crystal, space group, system, method, volume [Å³/atom]
C₁₆H₄F₆P₂Se₂, P-1, at 3 GPa, HSE06+D3, 11.3